First-principles data

| Formula | Case | Theory | Remark | Length of the newly formed C-Zn bond in the product [angstrom] |
|---|---|---|---|---|
| fluorinated wurtzite ZnO(10-10), with 11.9 F per nm² | ligand transfer F* + AlCl(CH3)2 → CH3* + AlFCl(CH3), which hands CH3 to a top Zn atom (originally bonded to 4 F and 1 O; already with 1 CH3 in place of as many F; already 4.5 Å from its original site), 1.34 nm² cell | r2SCAN+rVV10 | the surface is metastable, as it has a lower form | 2.18 |